Simulation summary

crystal  space group  theory  result
GaYN2  P-4m2  PET-MAD-S 1.6 (machine-learned potential)  softest optical mode frequency at q = 0 (negative if unstable) 177.5 cm^-1
MoW2VC4  Pmm2  r²SCAN  softest optical mode frequency at q = 0 (negative if unstable) 169.2 cm^-1
TlBiTe2  R-3m  GGA-PBEsol  softest optical mode frequency at q = 0 (negative if unstable) 49.17 cm^-1; directionally averaged lattice thermal conductivity κL at room temperature 1.327 W/(m K); κ_lat ⊥ c at room temperature 1.349 W/(m K); lattice thermal conductivity κL along c at room temperature 1.284 W/(m K); average κL at room temperature (isotopically pure) 1.329 W/(m K)
Ru2GeTi  P4/mmm  MACE-MPA-0 (machine-learned potential)  softest optical mode frequency at q = 0 (negative if unstable) 131.8 cm^-1
hcp Cd  P6_3/mmc  GGA-PBEsol  softest optical mode frequency at q = 0 (negative if unstable) 41.54 cm^-1
Al4AsP3  P-4m2  GGA-PBEsol  softest optical mode frequency at q = 0 (negative if unstable) 92.48 cm^-1; one-third of the trace of the high-frequency dielectric tensor 8.616; directionally averaged lattice thermal conductivity κL at room temperature 42.30 W/(m K); κ_lat ⊥ c at room temperature 47.59 W/(m K); lattice thermal conductivity κL along c at room temperature 31.71 W/(m K); average κL at room temperature (isotopically pure) 42.30 W/(m K)
AlAuSc  P6_3mc  PET-OMat-S (machine-learned potential)  softest optical mode frequency at q = 0 (negative if unstable) 48.78 cm^-1
BaAg2S2  I4/mmm  GGA-PBEsol  softest optical mode frequency at q = 0 (negative if unstable) 47.16 cm^-1